DFT (PBE) gives TeO3 (space group Pnma) a lattice constant a of 5.251 Å, a lattice constant b of 7.339 Å, a lattice constant c of 5.085 Å, a density of 5.952 g/cm³, a mean distance to the nearest neighbour of 1.933 Å and a shortest distance between two atoms of 1.930 Å. Experiment gives TeO3 (α) a density of 5.07 g/cm³. DFT (PBEsol) gives a Nb_W center in WMo₂ (space group P3̄m1) (biaxially strained by +1.2% in the (0001) plane ({111} in cubic notation), 16.7% replaced by niobium) a lattice constant a of 4.493 Å, a lattice constant c of 2.700 Å, a mean distance from the doped site to its 8 nearest neighbours of 2.747 Å and a change in volume per atom of 0.272 %. DFT (PBEsol) gives zirconium nitride fluoride (space group P2₁/c) a lattice constant a of 5.355 Å, a lattice constant b of 5.297 Å, a lattice constant c of 5.369 Å, a density of 5.506 g/cm³, a mean distance to the nearest neighbour of 2.137 Å and a β of the conventional cell of 100.3 °. DFT (PBE) predicts that TaW (space group Pm3̄m) has a lattice constant a of 3.240 Å, a density of 17.81 g/cm³, a mean distance to the nearest neighbour of 2.806 Å and a shortest distance between two atoms of 2.806 Å. DFT (PBE) gives HfTiN (space group Cmmm) a lattice constant a of 7.030 Å, a lattice constant b of 7.561 Å and a lattice constant c of 3.154 Å. DFT (PBEsol) predicts that sodium metathioborate (space group P2₁/c) has a lattice constant a of 7.229 Å, a lattice constant b of 5.458 Å, a lattice constant c of 10.79 Å, a density of 1.633 g/cm³, a mean distance to the nearest neighbour of 2.045 Å and a β of the conventional cell of 110.6 °. DFT (PBE) gives a Ru_Ga center in B2 CoGa (space group Pm3̄m) (on 1 of 16 sublattice sites) a lattice constant a of 2.892 Å, a mean distance from the doped site to its 8 nearest neighbours of 2.531 Å and a change in volume per atom of 1.015 %. DFT (PBEsol) predicts that AuCuSn2 (space group Imm2) has a lattice constant a of 4.271 Å, a lattice constant b of 10.49 Å, a lattice constant c of 7.299 Å, a density of 10.11 g/cm³, a mean distance to the nearest neighbour of 2.641 Å and a shortest distance between two atoms of 2.473 Å.